DFT results

| Crystal | Space group | Method | Remark | Energy of mixing from CuRu4Ni3 and IrRu4Ni3 in the P2/m structure [meV/atom] |
|---|---|---|---|---|
| CuIrRu8Ni6 | C2/m, no. 12 | DFT-LDA | doubtful: it includes the strain energy of another functional's geometry | 4.226 |